DFT results

Formula, Space group, Case, Method, Result
Fe4MgCaO8, P-31m, -, DFT-HSE06, maximum local magnetic moment 3.66 μ_B; saturation magnetic polarisation J_s 0.00 T; energy by which FM order is favored over the best competing order -329 meV per magnetic atom
MoFeO3, R-3, start: HSE06, DFT (HSE06), HSE06 starting-point band gap for G0W0 1.19 eV